Calculated properties

r²SCAN predicts that an O atom (bonded to 3 Ga; 3.36 Å from the defect) at interstitial H (charge +1; as a hydroxyl; nearest metals Ga at 2.3 Å, Ga at 2.5 Å, Ga at 2.5 Å, Ga at 2.9 Å and Zn at 3.0 Å) in amorphous 2:3:1 indium-gallium-zinc oxide (remark: not checked against measurements; a learned potential made the glass; includes a lasting rearrangement of the glass; without the cell's charged background, about 0.2 eV higher per unit of positive charge; with the core hole its sign may differ) has an initial-state O 1s binding-energy shift (relative to its element's mean in the defect-free film) of -0.19 eV and an initial-state O 1s binding-energy shift (relative to the same atom without the defect) of 0.01 eV.
optB88-vdW//rev-vdW-DF2 gives TaBr(ad) → Ta(ad) + Br(ad) on the Si-terminated TaSi2(10-12) slab pre-dosed with 3.9 Cl per nm² (cell cross-section 1.53 nm^2) (remark: the same calculation in rev-vdW-DF2 missed its lab check on clean surfaces' barriers; only an estimate, as no saddle converged) an energy of the transition state less that on the clean surface, both relative to the gas of 0.48 eV.
HSE06 on r2SCAN geometries predicts that an O atom (neighbours Zn at 1.97 Å (which has 3 O), In at 2.16 Å (6 O), In at 2.22 Å (6 O), In at 2.34 Å (4 O); 2.93 Å from the defect) at an O vacancy with one H 4.1 Å away (charge 0; as H on metal; the missing O was bonded to 1 In, 1 Ga and 1 Zn; the metals nearest to the vacant site are In at 2.2 Å, Zn at 2.3 Å, In at 2.5 Å, Zn at 2.5 Å and Zn at 3.2 Å) in amorphous phase of InGaZnO4 (3 K/ps quench) (remark: not checked against measurements; a learned potential made the glass; the structure isn't a minimum in HSE06; it may ionize in a larger cell; this form is never the stable one in HSE06) has an isotropic ¹⁷O hyperfine coupling of -88.0 MHz, a principal ¹⁷O hyperfine value (smallest in size) of -80.0 MHz, a principal ¹⁷O hyperfine value (middle in size) of -81.0 MHz and a principal ¹⁷O hyperfine value (largest in size) of -102 MHz.
RPBE at r2SCAN's lattice gives H_i–O_P in gallium(III) phosphide (charge +2, Cs symmetry, local vibrational mode: the 3rd highest of 4, a bend or wag of H across its bond to O) a harmonic wavenumber (64-site cell, one k-point) of 617 cm-1.
r²SCAN predicts that P at the coincidence boundary between Rh (111) and TiN (001) (area per solute 1.00 nm², supercell with 16:11 surface cells, rotation angle 4.3°, in-plane strains in TiN of 2.4% and -0.8%) (remark: not checked against measurements; an idealized interface, with no sites tried inside the TiN) has a segregation energy from a substitutional site in bulk Rh (negative if bound) (most stable site) of -0.99 eV.
RPBE on r2SCAN geometries gives dissolved W in Pd2Si in P-62m (rich limits set by the pure elements or spontaneous vacancies, ignoring other compounds) (remark: not checked against measurements; a lower, disordered structure isn't counted; this route is in doubt) an equilibrium activation energy of diffusion as an interstitial, from its most stable site (Pd-rich) of 2.98 eV and an equilibrium activation energy of diffusion as an interstitial, from its most stable site (Si-rich) of 3.09 eV.
HSE gives In on Ga's site next to interstitial F in wurtzite GaN in P63mc (in its lowest form at each charge) (remark: not checked against measurements) a relaxation volume (charge -1, Fermi level at the valence band top) of 14.9 Å³, a relaxation volume (charge -1, Fermi level at the conduction band bottom) of 8.8 Å³, a slope of the formation energy with tensile biaxial strain in the (001) plane (charge -1, Fermi level at the valence band top) of -272 meV/%, a slope of the formation energy with tensile strain under uniaxial stress along [100] (charge -1, Fermi level at the valence band top, minimum over orientations) of -99 meV/% and a slope of the formation energy with tensile strain under uniaxial stress along [100] (charge -1, Fermi level at the valence band top, maximum over orientations) of -89 meV/%.
r²SCAN predicts that substitutional Al on the Si site with added H near the SiO2/Si(001) interface (3.6 Å on the silicon side of interface no. 1) (remark: one site in one model; not checked against measurements) has a binding energy (positive if bound) relative to interstitial H 7.1 Å into the Si (Fermi level at the VBM of Si) of 1.18 eV, a binding energy (positive if bound) relative to interstitial H 7.1 Å into the Si (Fermi level at mid-gap of Si) of 1.18 eV and a binding energy (positive if bound) relative to interstitial H 7.1 Å into the Si (Fermi level at the CBM of Si) of 0.81 eV.